a mean-field microkinetic model on r2SCAN+rVV10//rev-vdW-DF2 (worse than guessing on published processes) predicts that three-step thermal ALD of Ru on a (0001)-oriented Ru substrate, dosing Ru(C5H5)2, NH₃ and H₂ in that order (doses: 10 Pa for 2 s then 100 Pa for 10 s then 100 Pa for 10 s, with 5 s purges) (remark: this model missed its lab check; the model has no sink for the precursor's carbon, so any that stays limits growth; no growth of Ru, with solid C favoured; that may be false, as this functional puts deposition too far uphill) has a net per-cycle Ru growth at 100 °C of 0.00 atoms/nm², a net per-cycle Ru growth at 200 °C of 0.00 atoms/nm² and a net per-cycle Ru growth at 300 °C of 0.00 atoms/nm².